At the r2SCAN+rVV10 level, the band of the symmetric C-H stretch of CH3 bonded to O (3 modes per cell) at the reacting site before the step O-Hf(OMe)3* + H2O → O-Hf(OH)(OMe)2* + MeOH (earlier: Hf(OMe)4 monomer binds at O-H and loses OMe as MeOH) on α-cristobalite SiO2(101) with 4.9 single silanols per nm² (1.6 nm² cell) (remark: such values missed their lab check in r2SCAN+rVV10) shows a lowest harmonic frequency in the band of 2985 1/cm and a highest harmonic frequency in the band of 2991 1/cm.